H interstitial in 4:1:1 (In:Ga:Sn) amorphous In-Ga-Sn oxide, EF = EC, 14 sampled sites capable of trapping electrons; HSE06 (relaxed in HSE06) (remark: a learned potential made the glass; not checked against measurements); share of sites whose stable charge is +1: 100 %
single H trapped at an O vacancy in amorphous In–Sn–O with an In:Sn cation ratio of 9:1, EF = EC, 8 sampled sites capable of trapping electrons; HISS (remark: a learned potential made the glass; not checked against measurements); share of sites whose stable charge is +1: 100 %
single H trapped at an O vacancy in amorphous Sn–Zn–O with an Sn:Zn cation ratio of 1:1, EF = EC, 12 sampled sites capable of trapping electrons; DD-PBE0 (remark: a learned potential made the glass; not checked against measurements); share of sites whose stable charge is +1: 75 %; share of sites whose stable charge is -1: 25 %
a-In-Nb-O (In:Nb = 5:1) containing an H_i defect, EF = EC, 12 sampled sites capable of trapping electrons; HSE06 (relaxed in HSE06) (remark: a learned potential made the glass; not checked against measurements; single trapped electrons weren't searched, and may be lower in hybrids); share of sites whose stable charge is +1: 100 %